DFT results

With r2SCAN+rVV10, we obtain for SnSe5 in C2/m a bulk modulus of 33 GPa.

With r²SCAN, we obtain for hexagonal ordered Hf0.5Zr0.5P in P6_3mc, hexagonal a volume of 18 Å³ per atom.

With r²SCAN, we obtain for hexagonal Hf3Ni2CuAl3 in P-62m, hexagonal an interband ε2 (3 eV) of 16 and an interband ε2 (5 eV) of 8.1.

With r2SCAN shifted to the HSE06 gap, we obtain for Cs2LiNd(BO3)2 in Pbcm a refractive index at long wavelengths of 1.72, an electronic permittivity of 2.96, a refractive index at 589 nm of 1.74, a birefringence at long wavelengths of 0.017, a birefringence at 589 nm of 0.017 and a Abbe number of 55.

With r²SCAN, we obtain for orthorhombic ordered W0.5Mo0.5 in Cmme, orthorhombic a volume of 16 Å³ per atom.

Calculations on rhombohedral Zr8C3ON3 in R-3m, rhombohedral with r²SCAN yield a field gradient Vzz (C) of 0.30 ×10²¹ V/m², a field gradient's asymmetry (C) of 0.19, a field gradient Vzz (O) of 0.91 ×10²¹ V/m², a field gradient's asymmetry (O) of 0.00, a quadrupole coupling size (O) of 0.561 MHz and a highest NQR line (O) of 0.168 MHz.

With r²SCAN, we obtain for monoclinic Cs2KNpO4 in P2/m, monoclinic a volume of 21 Å³ per atom.

Calculations on trigonal BaTaSbS6 in P312, trigonal with r2SCAN+rVV10 yield a bulk modulus of 45 GPa.

Calculations on cubic TaVWMo in F-43m, cubic with r²SCAN yield a mean Bader basin volume (Ta) of 15.8 Å³, a mean Bader basin volume (V) of 11.1 Å³, a mean Bader basin volume (W) of 18.8 Å³ and a mean Bader basin volume (Mo) of 16.8 Å³.

Calculations on K3PuBr7 in Cm with r2SCAN+rVV10 yield a net magnetic moment of 0.4 μB per atom.

With r2SCAN+rVV10 shifted to the HSE06 gap, we obtain for LiAl(IO3)4 in P-1 an onset of direct absorption at 1 per μm of 5.06 eV, a calculated onset above band gap of 0.15 eV, an onset of direct absorption at 10 per μm of 5.16 eV, a direct absorption at 589 nm of 0.00 per μm and an efficiency of an ideal solar cell 0.5 μm thick by direct absorption of 0.0 %.

With r²SCAN, we obtain for tetragonal La2Pd3ZnP4 in P-4m2, tetragonal a unscreened plasma energy of free electrons of 3.01 eV, a least unscreened plasma energy over polarisations of 2.27 eV, a lowest plasmon of 15.72 eV, a sunlight absorbed by an opaque piece of 49 %, a daylight through a 10 nm film of 30 % and a width of hyperbolic range of 0.00 eV.

With r2SCAN+rVV10, we obtain for C14H20N6NiS4 in P-1 an electron mass (along b) of 2.7 m_e.

With r²SCAN, we obtain for tetragonal Sc3Au2Al in P4/mmm, tetragonal a permittivity at 633 nm (ε1) of -3.5 and a permittivity at 633 nm (ε2) of 16.

Calculations on Ni3Zn in I4/mmm with r²SCAN yield a formation energy of -0.1 eV per atom.

Calculations on orthorhombic Ru2RhAl3 in Cmmm, orthorhombic with r²SCAN yield an absorption of a small sphere in water (400 to 700 nm) of 21 μm²/μm³ and an absorption of a small sphere in water (700 to 1350 nm) of 9.3 μm²/μm³.

Calculations on orthorhombic SrAu2SiSe4 in I222, orthorhombic with r2SCAN+rVV10 yield a bulk over shear modulus of 3.15, a longitudinal sound speed of 2.69 km/s, a transverse sound speed of 1.27 km/s, a mean sound speed of 1.43 km/s, a Debye temperature of 144 K and a minimum lattice thermal conductivity of 0.33 W/(m K).

Calculations on orthorhombic LaY2Te4 in Cmcm, orthorhombic with HSE yield a calculated band gap of 0.0 eV.

Calculations on hexagonal MgV6Ge6 in P6/mmm, hexagonal with r²SCAN yield a shear modulus of 88.0 GPa, a Young's modulus of 219 GPa, a Poisson ratio of 0.25, a density of 6.44 g/cm³, a hydrostatic bulk modulus of 144 GPa and a universal anisotropy index of 0.05.

Calculations on orthorhombic Zr3Co2Ru in Cmmm, orthorhombic with r²SCAN yield an interband ε2 (3 eV) of 20 and an interband ε2 (5 eV) of 13.

Calculations on orthorhombic RbCeZnTe3 in Cmcm, orthorhombic with r2SCAN+rVV10 yield a field gradient Vzz (Rb) of 0.21 ×10²¹ V/m², a field gradient's asymmetry (Rb) of 0.92, a quadrupole coupling size (Rb) of 0.667 MHz, a highest NQR line (Rb) of 0.378 MHz, a field gradient Vzz (Zn) of -3.26 ×10²¹ V/m² and a field gradient's asymmetry (Zn) of 0.37.

With r²SCAN, we obtain for tetragonal ordered Na2Se0.5S0.5 in P4/mmm, tetragonal a distance to the next valence band of 0.00 eV.

Calculations on monoclinic NiAuBi3 in C2/m, monoclinic with r²SCAN yield an interband ε2 (0.5 eV) of 67, an interband ε2 (0.75 eV) of 52, an interband ε2 (1 eV) of 42, an interband ε2 (1.25 eV) of 35, an interband ε2 (1.5 eV) of 35 and an interband ε2 (2 eV) of 29.

Calculations on monoclinic HfZr4Rh in C2/m, monoclinic with r²SCAN yield a resistivity times mean free path along worst axis of 29.4 ×10⁻¹⁶ Ω m².